compound, space group, system, functional, remark, work function [eV]
(010) orthorhombic ZrNbSi surface, "Pnma, no. 62", t_film = 7.2 Å, r2SCAN, -, 3.5
AuAgIn, I4mm, "(110) surface, 10.1 Å film", HSE06, doubtful, 4.4